Computed values

- alpha-Ca(BH₄)₂ [Fddd, #70]: r2SCAN spontaneous polarisation 0.0 μC/cm²